Ag (111) [Fm-3m]/Tb<sub>2</sub>O<sub>2</sub>Te (103) [I4/mmm] interface / r2SCAN+rVV10 / shortest distance across 2.36 Å / interface dipole 0.952 eV
YSb (100) [Fm-3m]/CdS (11-20) [P6<sub>3</sub>mc] interface / r2SCAN+rVV10 / shortest distance across 2.74 Å / interface dipole -0.717 eV
PdCoO<sub>2</sub> (01-12) [R-3m]/GaN (110) [F-43m] interface / r2SCAN+rVV10 / shortest distance across 1.90 Å / interface dipole 0.234 eV
P-3m1 Sm2O2S(0001) on Fd-3m Si(111), fit 4 / r2SCAN+rVV10 / shortest distance across 1.75 Å